Calculated properties

a single Nb adatom on graphene by rev-vdW-DF2 (remark: the same calculation in r2SCAN+rVV10 missed its lab check on metal adatoms; functionals disagree on its spin) -> E_ad, free-atom reference (negative for exothermic adsorption) -1.672 eV
BH3 on an initially clean TiO2(101) surface, anatase polymorph, undissociated, 0.86 molecules/nm² by HSE06-D3//r2SCAN+rVV10 (remark: not checked against measurements; counts from the monomer, though the vapour can be largely dimers) -> adsorbate binding energy E_b (more negative = stronger binding) -1.66 eV
the reaction 8 Al(CH3CH(CH2)CH3)3(g) + TaCl5(g) → Al3Ta(s) + 5 Al(CH3CH(CH2)CH3)2Cl(g) + 14 CH3C(CH2)CH3(g) + 7 H2(g) by ωB97M(2) with measured sublimation enthalpies and rev-vdW-DF2's formation energy of the solid (remark: the same calculation in ωB97M-V missed its lab check) -> ΔH(298 K) of reaction 5.86 eV
amorphous Ta2O5 surface with an OH density of 4.7 nm⁻², bis(ethylcyclopentadienyl)ruthenium adsorbed on a full inhibitor layer of acetic acid (bound by AcOH + OH* → C2H3O2* + H2O; 3.9 per nm²), cell footprint 1.27 nm², gas pressure set to 10 Pa by transition-state theory on r2SCAN+rVV10 (remark: not checked against measurements; one patch of a glass that a learned potential made; the slab has a lower form; with estimated vibrations) -> log10 of the equilibrium fractional coverage by the intact molecule at 250 °C, ignoring reactions -7.1
the gas-phase dissociation FeI2(CO)⁻ → FeI2⁻ + CO by ωB97M-V//ωB97X-D3(BJ) (remark: not checked against measurements) -> dissociation energy D_0 0.75 eV
surface reaction CCH2CH2CO(ads) + O(ads) → CCHCH2CO(ads) + OH(ads) on Ru(0001) by rev-vdW-DF2 (remark: not checked against measurements) -> reaction energy with each species adsorbed separately 0.67 eV
F_Se in free-standing monolayer Janus 2H-MoSSe by rev-vdW-DF2 (remark: such values missed their lab check) -> (0/+) donor level above the valence band 0.80 eV, (0/+) donor level below the conduction band 0.81 eV, (+1/0) transition level referenced to vacuum -5.06 eV, (−/0) acceptor level above the valence band 1.82 eV, (−/0) acceptor level below the conduction band -0.21 eV, (0/-1) transition level referenced to vacuum -4.04 eV
gallium–xenon neutral-atom pair in isolation, zero of energy at infinitely separated atoms, lowest electronic state obtained by scalar-relativistic ωB97M-V (remark: not checked against measurements) -> interatomic potential energy U(r) at r = 0.3 Å 9959.7 eV, interatomic potential energy U(r) at r = 0.35 Å 6729.2 eV, interatomic potential energy U(r) at r = 0.4 Å 4734.9 eV, interatomic potential energy U(r) at r = 0.45 Å 3332.3 eV, interatomic potential energy U(r) at r = 0.5 Å 2398.7 eV, interatomic potential energy U(r) at r = 0.6 Å 1344.7 eV